Calculated properties

NbWGe2Si2 (#12), +1.6% (001) biaxial strain, out-of-plane dimension fixed | DFT-r2SCAN | N(E) within ~0.2 eV of EF 0.244 states/eV per atom | strain energy Es 10.29 meV/atom | half-trace of the in-plane stress tensor (compression negative) 6.936 GPa
21H-SiC (#156), ε_biax = -3% in the (0001) plane | r²SCAN+D3(BJ) | theoretical direct band gap 3.074 eV [measured: unstrained SiC (cubic, F-43m): smallest direct gap = 6.0 eV (300 K)]
Sr2GaSiN (#11) | WC (remark: doubtful: the gap is so narrow that the bands may be crossed or inverted) | theoretical VBM–CBM gap 0.07 eV
La2TiZnAs2O2 (P-4m2), -1.5% uniaxial strain along [100] | r²SCAN-L | N(E) within ~0.2 eV of EF 0.529 states/eV per atom
Pt2VNiGe2 (P-4m2) | DFT-r2SCAN | N(E) within ~0.2 eV of EF 0.666 states/eV per atom | electron spin polarization in an energy window around EF -0.61 % | highest spin moment of any atom 1.847 μB
BeHg2SSe2 (#156) | DFT-PBEsol | mean atomic volume 19.2 Å^3/atom
PbHg4S5 (lead mercury sulfide) (#139), 2 GPa | DFT-r2SCAN | ΔV/V0 -2.730 %
SrIr2O6 (P-31m), +1.5% uniaxial strain along [0001] | DFT-HSE06 | total magnetic moment per atom 0.44 μB/atom
WFeIr2 intermetallic (#123), constrained to the NbFeIr2 lattice | DFT-HSE06 (remark: doubtful) | bulk elastic modulus 256 GPa
LiCa2AlSe4 (lithium calcium aluminum selenide) (#82) | DFT-PBEsol | static relative permittivity 7.4
Hf6Bi2As (hafnium bismuth arsenide) (#189), constrained to the Hf6Sb2As lattice | DFT-HSE06 | theoretical VBM–CBM gap 0.00 eV
TaNb2WSe8 (Imm2) | GFN1-xTB (tight binding) | theoretical VBM–CBM gap 0.00 eV
CuInSn6 intermetallic (#148) | SG4 | N(E) within ~0.2 eV of EF 0.474 states/eV per atom
CuSiO3 (#148) | PET-OMat-S (machine-learned potential) (remark: doubtful: the cell is unstable against strain in DFT) | C11 302.2 GPa | C12 208.3 GPa | C13 91.70 GPa | C33 272.8 GPa | C44 -104.8 GPa
Fe3GaC2 (iron gallium carbide) (#194) | GAM | mean atomic volume 9.9 Å^3/atom
VGaF3 (Pm-3m), -2% biaxial strain in the (001) plane | DFT-HSE06 | total magnetic moment per atom 0.00 μB/atom
MnRh3O8 (manganese rhodium oxide) (#166) | rev-vdW-DF2 | enthalpy of formation -1.02 eV/atom
CsY2Br7 (Cmmm) | TPSSh | theoretical direct band gap 3.833 eV
Zr2PdAuGa2 (P3m1), P3m1 order with 50% unlike pairs | DFT-r2SCAN (remark: doubtful: it includes the strain energy of another functional's geometry) | relative energy vs. the P-3m1 ordering with 25% heteroatomic pairs 8.694 meV/atom
KAsSeTe (#160) | PET-MAD-S 1.6 (machine-learned potential) | Voigt–Reuss–Hill shear modulus 17.44 GPa | E_VRH 44.87 GPa | C11 60.61 GPa | C12 24.65 GPa | C13 21.66 GPa | C33 58.08 GPa
Pd2Si3 (palladium silicide) (#194) | DFT-PBEsol | mean atomic volume 15.6 Å^3/atom
PtSi4 (platinum silicide) (#68) | v2-sregTM | N(E) within ~0.2 eV of EF 0.101 states/eV per atom
Pb7S5Se2 (#166), 6 GPa | DFT-r2SCAN | mean atomic volume 25.1 Å^3/atom
C22H15I2O6P (P1) | SevenNet-0+D3(BJ) (machine-learned potential) | enthalpy of formation -0.31 eV/atom